First-principles data

With SCAN, we obtain for ordered KCl0.5Br0.5 (space group P4/mmm) (under an applied pressure of 4.5 GPa) a calculated band gap of 5.94 eV.